Computed values

Crystal, Case, Functional, Remark, Result
4H-SiC (P63mc) with B on 2.78% of the Si sites (1.3×10²¹ cm⁻³), "periodic array of neutral dopants, site beside 4 C (hexagonal), at the undoped r2SCAN lattice, a competing form, moved to the site beside 4 C (quasi-cubic), site symmetry 3m", DFT (r2SCAN), not checked against measurements, energy relative to the preferred form with site symmetry 3m 0.03 eV; mean nearest-neighbor distance of B 1.768 Å; shortest nearest-neighbor distance of B 1.737 Å; longest nearest-neighbor distance of B 1.778 Å; displacement of B from the lattice site 0.03 Å
4H-SiC (P63mc) with B on 0.781% of the C sites (3.8×10²⁰ cm⁻³), "periodic array of neutral dopants, site beside 4 Si (quasi-cubic), at the undoped r2SCAN lattice, a competing form, moved to the site beside 4 Si (hexagonal), site symmetry 3m", DFT (r2SCAN), not checked against measurements, energy relative to the preferred form with site symmetry 3m 0.05 eV; mean nearest-neighbor distance of B 1.931 Å; shortest nearest-neighbor distance of B 1.924 Å; longest nearest-neighbor distance of B 1.934 Å; displacement of B from the lattice site 0.02 Å; magnetic moment per dopant 0.59 μB
4H polytype of SiC (P6₃mc) in which aluminum occupies 1.56% of the silicon sites (7.6×10²⁰ dopants per cm³), "periodic array of neutral dopants, site beside 4 C (hexagonal), at the undoped r2SCAN lattice, a competing form, moved to the site beside 4 C (quasi-cubic), site symmetry 3m", DFT (r2SCAN), not checked against measurements, energy relative to the preferred form with site symmetry 3m 0.00 eV; mean nearest-neighbor distance of Al 1.975 Å; displacement of Al from the lattice site 0.00 Å
4H-SiC (P63mc) with As on 1.56% of the Si sites (7.6×10²⁰ cm⁻³), "periodic array of neutral dopants, site beside 4 C (quasi-cubic), at the undoped r2SCAN lattice, a competing form, moved to the site beside 4 C (hexagonal), site symmetry 3m", DFT (r2SCAN), not checked against measurements, energy relative to the preferred form with site symmetry 3m 0.03 eV; mean nearest-neighbor distance of As 1.932 Å; shortest nearest-neighbor distance of As 1.930 Å; longest nearest-neighbor distance of As 1.940 Å; displacement of As from the lattice site 0.01 Å
4H polytype of SiC (P6₃mc) in which gallium occupies 1.56% of the carbon sites (7.6×10²⁰ dopants per cm³), "periodic array of neutral dopants, site beside 4 Si (hexagonal), at the undoped r2SCAN lattice, a competing form, moved to the site beside 4 Si (quasi-cubic), site symmetry 3m", DFT (r2SCAN), not checked against measurements, energy relative to the preferred form with site symmetry 3m 0.01 eV; mean nearest-neighbor distance of Ga 2.165 Å; shortest nearest-neighbor distance of Ga 2.140 Å; longest nearest-neighbor distance of Ga 2.173 Å; displacement of Ga from the lattice site 0.04 Å; magnetic moment per dopant 1 μB
4H polytype of SiC (P6₃mc) in which phosphorus occupies 1.56% of the carbon sites (7.6×10²⁰ dopants per cm³), "periodic array of neutral dopants, site beside 4 Si (hexagonal), at the undoped r2SCAN lattice, a competing form, moved to the site beside 4 Si (quasi-cubic), site symmetry 3m", DFT (r2SCAN), not checked against measurements, energy relative to the preferred form with site symmetry 3m 0.01 eV; mean nearest-neighbor distance of P 2.146 Å; shortest nearest-neighbor distance of P 2.145 Å; longest nearest-neighbor distance of P 2.148 Å; displacement of P from the lattice site 0.02 Å
4H-SiC (P63mc) with In on 2.78% of the Si sites (1.3×10²¹ cm⁻³), "periodic array of neutral dopants, site beside 4 C (hexagonal), at the undoped r2SCAN lattice, a competing form, moved to the site beside 4 C (quasi-cubic), site symmetry 3m", DFT (r2SCAN), not checked against measurements, energy relative to the preferred form with site symmetry 3m 0.04 eV; mean nearest-neighbor distance of In 2.122 Å; shortest nearest-neighbor distance of In 2.102 Å; longest nearest-neighbor distance of In 2.128 Å; displacement of In from the lattice site 0.03 Å; magnetic moment per dopant 0.76 μB
"B-doped 4H-SiC (P6₃mc, 3.0×10²¹ cm⁻³, 6.25% of C sites substituted)", "periodic array of neutral dopants, site beside 4 Si (quasi-cubic), at the undoped r2SCAN lattice, a competing form, moved to the site beside 4 Si (hexagonal), site symmetry 3m", DFT (r2SCAN), not checked against measurements, energy relative to the preferred form with site symmetry 3m 0.04 eV; mean nearest-neighbor distance of B 1.936 Å; shortest nearest-neighbor distance of B 1.922 Å; longest nearest-neighbor distance of B 1.941 Å; displacement of B from the lattice site 0.03 Å